Computed values

Compound & System & Theory & Remark & Harmonic wavenumber [cm-1] \\
\hline
α-cristobalite SiO2(101) with 4.9 single silanols per nm² & band of the O-H stretch of weakly hydrogen-bonded OH bonded to Si (one mode per cell) at the reacting site before the step O-SiMe3* + SiH(NMe2)3 → O-SiH(NMe2)2* + SiMe3(NMe2) (earlier: SiMe3(NMe2) binds at O-H and loses NMe2 as HNMe2), 1.6 nm² cell & rev-vdW-DF2 & such values missed their lab check in r2SCAN+rVV10 & 3535 \\